Computed values

otherwise adsorbate-free Si(001)-(2×1), reaction GaCH3* → Ga* + CH3* (decomposition of an adsorbed fragment; the group's CH3 moves to a surface Si atom that is two bonds from its site) bridging the two atoms of one dimer (Si and Si), 2.36 nm² simulation cell
functional: RPBE//r²SCAN+rVV10
remark: not checked against measurements; the initial surface has a lower form; the surface rearranged as it relaxed
ΔrE: -1.08 eV